Simulation summary

Task: estimate the transition-state theory on HSE06-D3(BJ)//r2SCAN+rVV10 with a CCSD(T) cluster correction result for the etch step (*O)3SiF + HF(g) + MeOH(g) → (*O)2SiF2 + *OH + CH3OH(g) (HF breaking the Si-O back bond, with MeOH as the proton's relay) on amorphous SiO2 with a surface OH density of 4.1 nm⁻² (at the silicon atom that originally has one 1.58 Å Si-F bond and 1.60, 1.61 and 1.63 Å Si-O bonds, losing the 1.63 Å bond, 1.45 nm² per cell) (remark: r2SCAN+rVV10 missed its lab check on barriers; one patch of a glass that a learned potential made; one site of one small amorphous model; the reference surface relaxed to a lower form; the surface is metastable, as it has a lower form).
Answer: log10 of the rate constant of crossing the barrier in s⁻¹ (from the adsorbed state, 25 °C) -0.6, log10 of the rate constant of crossing the barrier in s⁻¹ (from the adsorbed state, 250 °C) 4.7 and log10 of the rate constant of crossing the barrier in s⁻¹ (from the adsorbed state, 600 °C) 7.5

Task: estimate the TASK on r2SCAN geometries result for P63mc 4H-SiC with 6.25% Mn occupancy of the Si sublattice (3.0×10²¹ cm⁻³) (periodic supercell, dopant charge state q = 0, k site next to 4 C, undoped r2SCAN cell parameters, site point group 3m, SOC not included) (remark: not checked against measurements; another form is close in energy, and other methods may prefer it).
Answer: shift of the valence band edge on doping (aligned at the host's cores) -0.175 eV, spectral weight kept by the valence band edge 73 %, share of the valence band edge on Mn 1.6 % and spin splitting of the valence band edge (minority minus majority) 0.007 eV

Task: estimate the ωB97M-V/SMD//B3LYP-D4 result for the aqueous reaction H2O + Ge(OH)3(NHGeF3) → Ge(OH)3(NH2) + GeF3(OH) (undissociated molecules at 1 mol/L in pure water, no explicit solvent) (remark: checked against only a few measurements).
Answer: Gibbs energy of reaction at 25 °C -6.6 kJ/mol and electronic energy of reaction 9.1 kJ/mol

Task: estimate the r2SCAN+rVV10 result for a P_i center in Ge4Se3S (P-1) (atomically ordered alloy).
Answer: Bader charge of the P atom (defect charge +3) 0.08 e, Bader charge of the P atom (defect charge +2) 0.09 e and Bader charge of the P atom (defect charge -1) -0.10 e

Q: What does ωB97X-D3(BJ) give for the gas-phase reaction Hf(MeCp)2(CH3)2 + Si(OH)(CH3)(OSiH3)2 → Hf(OSi(CH3)(OSiH3)2)(MeCp)2(CH3) + CH4 (second reactant: a molecular model of a silanol beside a methyl; surface modeled: a low-k organosilicate)?
A: The Hf-O distance (new bond in the first product) is 1.98 Å, the Hf-O Mayer bond order (new bond in the first product) is 0.89, the Hirshfeld charge on the Hf in the first product is 0.58 e, the H-C distance (new bond in the second product) is 1.10 Å and the H-C Mayer bond order (new bond in the second product) is 1.00.

Task: estimate the HSE06 on r2SCAN+rVV10 geometries result for a 5-layer stack of MoSe2 in AbA BcB AbA CaC AbA stacking (sites lettered from the bottom, anions in capitals) (remark: not checked against measurements).
Answer: mean electrostatic potential at layer 2's atoms minus layer 1's (from the bottom) -36.9 mV, mean electrostatic potential at layer 3's atoms minus layer 2's (from the bottom) 46.5 mV, mean electrostatic potential at layer 4's atoms minus layer 3's (from the bottom) 46.5 mV and mean electrostatic potential at layer 5's atoms minus layer 4's (from the bottom) -53.1 mV

Task: estimate the RPBE on r2SCAN+rVV10 geometries result for a ferroelectric o-phase (Pca21) ZrO2 (001) layer between two grounded B-terminated TiB2 (0001) contacts (8-cation-layer monodomain film, abrupt interfaces, AlB2-type TiB2 electrodes strained to match, cubic fluorite as the polarization reference) (remark: the same calculation in HSE06 missed its lab check).
Answer: electron barrier (interface that the polarization points away from) 1.37 eV, electron barrier (interface that the polarization points toward) 2.03 eV, hole barrier (interface that the polarization points away from) 2.62 eV and hole barrier (interface that the polarization points toward) 1.96 eV

Q: What does r2SCAN with half a core hole give for an O atom (neighbours Ga at 1.83 Å (which has 4 O), Ga at 1.93 Å (5 O), In at 2.11 Å (5 O)) in amorphous In-Ga oxide (In:Ga = 1:2) (defect-free, quenched sample 7, 1 eV broadening, energy scale calibrated to ZnO's measured peak) (remark: such values missed their lab check; a learned potential made the glass)?
A: The onset of the O K-edge absorption (where the cross-section reaches 0.25 Mb) is 532.25 eV, the centroid of the O K-edge absorption (over 528 to 548 eV) is 539.23 eV, the peak energy of the O K-edge absorption (1st of 4 peaks) is 534.6 eV, the peak energy of the O K-edge absorption (2nd of 4 peaks) is 537.0 eV, the peak energy of the O K-edge absorption (3rd of 4 peaks) is 539.4 eV and the peak energy of the O K-edge absorption (4th of 4 peaks) is 545.0 eV.

Q: What does r2SCAN + T-matrix and Boltzmann transport give for a Pd_Zn center in wurtzite ZnO (P63mc) (charge state +1, 3 unpaired electrons, free-carrier scattering neglected, defect concentration 1 × 10²⁰ cm⁻³) (remark: this method missed its lab check on dopants that give free carriers; the defect's scattering is probably a little low; leaves out scattering by the defect's spin or reorientation)?
A: The mean phonon-defect scattering rate from the force-constant change alone (1.5 THz) is 2.7 ns⁻¹, the mean phonon-defect scattering rate from the force-constant change alone (2 THz) is 19 ns⁻¹, the mean phonon-defect scattering rate from the force-constant change alone (3 THz) is 39 ns⁻¹ and the mean phonon-defect scattering rate from the force-constant change alone (4 THz) is 33 ns⁻¹.

Task: estimate the DFT (PBEsol) result for polar orthorhombic (Pca21) Hf0.75Zr0.25O2 with Ge on 3.12% of the cation sites (stress-free, one quasi-random Hf23Zr8GeO64 cell, lowest unconstrained path found for polarization reversal in 32 formula units) (remark: not checked against measurements).
Answer: switching barrier 39.7 meV per formula unit

Task: estimate the r2SCAN meta-GGA result for TiSi2 (Fddd) (C54-type, b < a < c, compressive loading in the [100] direction, all other stress components zero) (remark: past the first instability in r2SCAN).
Answer: stiffness of the softest long-wavelength acoustic wave (at 12% compressive strain) 7.4 GPa, stiffness of the softest long-wavelength acoustic wave (at 14% compressive strain) -37.1 GPa and stiffness of the softest long-wavelength acoustic wave (at 14.8% compressive strain) -99.4 GPa

Q: What does r2SCAN+rVV10//rev-vdW-DF2 give for the reaction (CH3)2NNH2* → N(CH3)2* + NH2* on Ir(111) precovered with 1.9 (EtCp) per nm² (1.61 nm² cell) (remark: the same calculation in rev-vdW-DF2 missed its lab check on clean surfaces' barriers; any barrier to entering the layer is left out)?
A: The energy of the transition state relative to the gas-phase reactant is -1.25 eV.